DFT (r2SCAN) gives an O atom (bonded to 1 In, 1 Ga and 2 Zn at 1.87 to 2.18 Å) in non-crystalline InGaZnO4 formed by cooling at 3 kelvin per picosecond (quenched sample no. 1, free of defects) (remark: such values missed their lab check; a learned potential made the glass) an oxygen-17 quadrupolar coupling C_Q of -2.41 MHz and a η_Q of 0.54.